Computed values

PdNiGe [P4/nmm], Sb substituting for Pd, 1 in 8; LDA (remark: doubtful: it includes the strain energy of another functional's geometry); energy of substitution 3.34 eV
CuSeO4 [C2/c], Te substituting for Se, 1 in 6; PBEsol; energy of substitution -0.12 eV
ζ-Sn3Cu10 [P63/m, no. 176], Mn_Cu center (site 1 of 4), 1 of 20 replaced; r²SCAN+rVV10; energy of substitution 0.09 eV
Ra2TeF2 [I4/mmm, no. 139], Sb_Te center, 1 of 5 replaced; r²SCAN+D3(BJ)-ATM (remark: doubtful: the cell's symmetry or starting geometry may have kept it from a lower structure); energy of substitution 2.65 eV
Mo3WS2Se6 [Pm, no. 6], vanadium atom occupying a Mo lattice site (site 2 of 3), 1 of 6 replaced; PBEsol (remark: doubtful: it includes the strain energy of another functional's geometry); energy of substitution -0.02 eV
α-MoNiO4, Pd_Ni center (site 2 of 2), 1 of 4 replaced; r2SCAN; energy of substitution 2.63 eV
Sn3Ge5 [Pmm2, no. 25], Al_Sn center (site 1 of 3), 1 of 12 replaced; r²SCAN+D3(BJ); energy of substitution -0.04 eV
CdMgSi2P4 [I-4, no. 82], B_Si center (site 1 of 2), 1 of 8 replaced; r2SCAN; energy of substitution 1.77 eV
Ga2SeTe2 [Cc, no. 9], P_Se center, 1 of 6 replaced; r²SCAN+D3(BJ)-ATM; energy of substitution 1.75 eV
OsRbCsO4 [I-4, no. 82], Ba_Rb center, 1 of 4 replaced; PBEsol; energy of substitution -1.55 eV
1T-SiTe2, Ir_Si center, 1 of 9 replaced; r²SCAN+rVV10 (remark: doubtful: two programs disagree under rev-vdW-DF2); energy of substitution -1.77 eV
AlIn2As3 [C2221, no. 20], Ge_As center (next to 2 Al and 2 In), 1 of 12 replaced; optB86b-vdW (remark: doubtful: it includes the strain energy of another functional's geometry); energy of substitution 1.35 eV
antiperovskite Sc3InN [Pm-3m], Pb substituting for In, 1 in 7; PBEsol; energy of substitution 0.17 eV
La2OS2 [Ibam, no. 72], Se_O center, 1 of 6 replaced; PBEsol; energy of substitution 5.12 eV
Ti2CuTe4 [I41/amd, no. 141], Hf_Ti center, 1 of 8 replaced; PBEsol; energy of substitution -0.21 eV
Cr2VScO6 [R3, no. 146], Ni_Cr center (site 1 of 2), 1 of 8 replaced; r²SCAN+rVV10 (remark: doubtful: it includes the strain energy of another functional's geometry); energy of substitution 2.11 eV
Ni3Sc3Mg2 [P63/mcm, no. 193], Mn_Ni center, 1 of 12 replaced; PBEsol; energy of substitution 1.66 eV
Al2Ga3P3Sb2 [R3m, no. 160], Si_Sb center (next to 4 Ga), 1 of 8 replaced; MS-PBEl (remark: doubtful: it includes the strain energy of another functional's geometry); energy of substitution 0.28 eV
GaInSe2 [Pmm2, no. 25], Pb_Ga center (site 2 of 2), 1 of 8 replaced; r²SCAN+D3(BJ); energy of substitution 1.45 eV
Al4CuPd3La2 [P-4m2, no. 115], Ni_Pd center (4-fold site), 1 of 12 replaced; r2SCAN; energy of substitution 0.94 eV
rock-salt SnTe [Fm-3m, no. 225], Bi_Te center, 1 of 16 replaced; WC (remark: doubtful: it includes the strain energy of another functional's geometry); energy of substitution 0.90 eV
Ta2Nb7 [C2/m], Hf substituting for Nb (site 1 of 4), 1 in 28; MACE-MPA-0 (machine-learned potential); energy of substitution 0.18 eV
ordered inverse spinel TiZn2O4, As_Zn center (6-fold site), 1 of 8 replaced; MACE-MPA-0 (machine-learned potential); energy of substitution 2.39 eV
PdCa3Ba [Pm-3m, no. 221], Ni_Pd center, 1 of 8 replaced; PBEsol; energy of substitution 1.36 eV